Simulation summary

PBEsol ΔSCF on r2SCAN+rVV10 geometries run on dehydrated a-SiO2 (strained, exposed Si sites, 1.4 free OH nm⁻²), C atom (bonded to 3 H and C; one of 3 alike) of intact adsorbed (2,4-dimethylpentadienyl)(ethylcyclopentadienyl)ruthenium, θ = 0.69 nm⁻² (remark: its lab check passed, but had no case like this; one small patch, and a learned potential made the glass; the surface is metastable, as it has a lower form) finished: carbon 1s ionisation energy referred to the adsorbate-free surface's vacuum level after calibration against a single measured line = 291.24 eV